First-principles data

Within PBEsol, the (100) surface plane of rubidium tetrachlorochromate(II) (I4/mmm) (7.4 Å slab) is found to have a N(E) within ~0.2 eV of EF of 0.261 states/eV per atom, a spin polarization near the Fermi level of 100 % and a largest atomic spin magnetic moment of 3.557 Bohr magnetons.

Zn3CuHf4(110) (P4/mmm) (6.8 Å slab) was studied in HSE06 (remark: doubtful), where its N(E) within ~0.2 eV of EF equals 0.669 states/eV per atom.

Within HSE06, a thin (100)-oriented layer of Al4CoRu3 (approximately 8 Å thick, {110} in cubic notation, with silicon replacing the outermost aluminum) (remark: doubtful) is found to have a N(E) within ~0.2 eV of EF of 0.251 states/eV per atom.

AlHf8(101) (I4/mmm) (7.8 Å slab) was studied in LDA, where its N(E) within ~0.2 eV of EF equals 1.137 states/eV per atom.

Zn3TiZr2 (P4/mmm) was studied in HSE06, where its N(E) within ~0.2 eV of EF equals 0.210 states/eV per atom.

The (100) surface of Mo2CoB2 (Immm) (9.4 Å film) was studied in PBEsol, where its N(E) within ~0.2 eV of EF equals 0.599 states/eV per atom.

Within HSE06, GaPd2La (R-3m) is found to have a N(E) within ~0.2 eV of EF of 0.434 states/eV per atom and an average electron speed at the Fermi level of 6.495 10⁵ m/s.

Within r2SCAN+SOC, AlAg3 (P-6m2) is found to have a N(E) within ~0.2 eV of EF of 0.186 states/eV per atom.

SnNiCuAg(10-10) (R-3m) (5.0 Å slab) was studied in PBEsol, where its N(E) within ~0.2 eV of EF equals 0.643 states/eV per atom.

The (100) surface of ZrTiSi4 (Pmma) (7.2 Å film) was studied in r2SCAN, where its N(E) within ~0.2 eV of EF equals 0.386 states/eV per atom.

SnIn2Ni6Sb(11-20) (P-6m2) (6.2 Å slab) was studied in r2SCAN, where its N(E) within ~0.2 eV of EF equals 0.671 states/eV per atom.

Within optB86b-vdW, Ni2Pt3Co (C2/m) is found to have a N(E) within ~0.2 eV of EF of 1.324 states/eV per atom, a spin polarization near the Fermi level of -58.81 % and a largest atomic spin magnetic moment of 1.800 Bohr magnetons.

CoRuZrSc(110) (P4mm) (9.0 Å slab) was studied in r2SCAN, where its N(E) within ~0.2 eV of EF equals 0.605 states/eV per atom and its spin polarization near the Fermi level equals -18.88 %.

The (100) surface of Ti5WZn2 (I4/mmm) (9.0 Å film) was studied in r2SCAN+SOC, where its N(E) within ~0.2 eV of EF equals 1.382 states/eV per atom.

A thin (101)-oriented layer of AuPt4 (approximately 10 Å thick, {531} in cubic notation, with palladium replacing the outermost platinum) was studied in PBEsol, where its N(E) within ~0.2 eV of EF equals 1.509 states/eV per atom.

The (110) surface of V4CrCo (P4/mmm) (4.1 Å film) was studied in PBEsol, where its N(E) within ~0.2 eV of EF equals 1.714 states/eV per atom.